Calculated properties

With PBE+U, we obtain for Mn2Fe2PbO8 [P21/c] a largest spin moment on one atom of 4.220 μB. With WC, we obtain for Ni2BaPAs [P4mm] (spins ferromagnetic) a largest spin moment on one atom of 0.224 μB. Calculations on K4Co3O5 [P-1] with PBE+U yield a largest spin moment on one atom of 2.600 μB. With PBE+U, we obtain for Zr2CoNaCl11 [C2/m] a largest spin moment on one atom of 2.616 μB.